Computed values

According to HSE06 hybrid DFT, P42/nmc tetragonal HfO$_2$ containing 6.25% strontium and 12.5% tantalum on the metal sites (stress-free, one quasi-random Hf26Ta4Sr2O64 cell) (remark: not checked against measurements; the tetragonal cell is distorted, and is tetragonal only on average) has a calculated bandgap (counting any defect levels) of 5.1 eV.
At the DD-PBE0 on r2SCAN+rVV10 geometries level, a perovskite-type CaTiO$_3$/CaHfO$_3$ superlattice with (111) interfaces (1 and 1 cation planes in turn, stress-free, space group P21/c) (remark: not checked against measurements) shows a calculated bandgap of 4.9 eV.
At the DD-PBE0 on r2SCAN+rVV10 geometries level, a rutile cell of 16 TiO$_2$ formula units in which 2 Sc and 1 Mo occupy Ti sites (lowest arrangement found, stress-free, space group Fmm2) (remark: not checked against measurements; the rutile cell can't hold a distortion that may lower it; functionals give different space groups) shows a calculated bandgap of 2.9 eV.
According to DFT-LDA, HfSSe (Se-Hf-S upward) stacked on GaSe in the AbbA BcA configuration (sites lettered from the bottom, anions in capitals, strained to a common lattice) (remark: not checked against measurements) has a calculated bandgap of 0.6 eV.
According to HSE06 on r2SCAN+rVV10 geometries, an antiparallel bilayer of WGe2N4 in AbBcBbA BaAcAaB stacking (sites lettered from the bottom, anions in capitals) (remark: not checked against measurements) has a calculated bandgap of 1.7 eV.
At the HSE06 on r2SCAN+rVV10 geometries level, wurtzite Zn$_{0.67}$Mg$_{0.33}$O:In with 12.5% cation-site substitution and 6.25% of cation sites vacant for charge compensation (stress-free, one quasi-random Zn23Mg16In6O48 cell) (remark: this method missed its lab check) shows a calculated bandgap (counting any defect levels) of 2.8 eV.
According to HSE06 on r2SCAN+rVV10 geometries, a 6-layer stack of WS2 in AbA BcB CaC BcB AbA BcB stacking (sites lettered from the bottom, anions in capitals) (remark: not checked against measurements) has a calculated bandgap of 1.6 eV.
According to HSE06 on r2SCAN+rVV10 geometries, the 8-formula-unit perovskite SrZrO$_3$ cell containing 1 Mg and 2 Nb in place of Zr atoms (lowest arrangement found, stress-free, space group P-1) (remark: not checked against measurements) has a calculated bandgap of 4.5 eV.
At the HSE06 on r2SCAN+rVV10 geometries level, w-ZnO:Cd with Cd at 8.33% of cation sites ((0001) film at +3% biaxial strain, one quasi-random Zn44Cd4O48 cell) (remark: this method missed its lab check) shows a calculated bandgap (counting any defect levels) of 2.4 eV.
According to HSE06 on r2SCAN+rVV10 geometries, polar orthorhombic (Pca21) Hf0.25Zr0.75O2 with Sc on 12.5% of the cation sites and compensating vacancies on 3.12% of the O sites (stress-free, one quasi-random Zr21Hf7Sc4O62 cell, uniform polarization reversal with oxygen crossing the cation planes, through Pbcm) has a calculated bandgap (at the transition state) of 4.6 eV.
According to DFT (PBEsol), antipolar orthorhombic (Pbca) HfO2 with Sc on 12.5% of the cation sites and Mo on 6.25% of the cation sites (stress-free, one quasi-random Hf26Sc4Mo2O64 cell) (remark: not checked against measurements) has a calculated bandgap (counting any defect levels) of 1.7 eV.
According to DD-PBE0 on r2SCAN+rVV10 geometries, perovskite SrZrO3 with 1 La for Sr and 1 K for Sr in 8 formula units (lowest arrangement found, stress-free, space group Pm) (remark: not checked against measurements) has a calculated bandgap of 5.8 eV.
According to HSE06 on r2SCAN+rVV10 geometries, a parallel bilayer of Sb2Te3 in AbCaB CaBcA stacking (sites lettered from the bottom, anions in capitals) (remark: not checked against measurements) has a calculated bandgap of 0.8 eV.
According to HSE06 on r2SCAN+rVV10 geometries, (Mg, Zr) co-doped layered hexagonal AlN with 16.7% Mg and 16.7% Zr on the cation sites, layers held flat (clamped to the wurtzite phase's (0001) plane at +2% biaxial strain, one quasi-random Al32Mg8Zr8N48 cell) (remark: this method missed its lab check) has a calculated bandgap (counting any defect levels) of 1.7 eV.
At the HSE06 on r2SCAN+rVV10 geometries level, antipolar orthorhombic (Pbca) Hf0.5Zr0.5O2 with Lu on 6.25% of the cation sites and compensating vacancies on 1.56% of the O sites (clamped to the polar phase's (001) plane at 0% biaxial strain, in its own lowest orientation, one quasi-random Hf15Zr15Lu2O63 cell) (remark: not checked against measurements) shows a calculated bandgap (counting any defect levels) of 5.0 eV.
At the HSE06 on r2SCAN+rVV10 geometries level, polar orthorhombic (Pca21) ZrO2 with La on 6.25% of the cation sites and compensating vacancies on 1.56% of the O sites (clamped to the polar phase's (111) plane at +1% biaxial strain, in its own lowest orientation, one quasi-random Zr30La2O63 cell) (remark: not checked against measurements) shows a calculated bandgap (counting any defect levels) of 4.9 eV.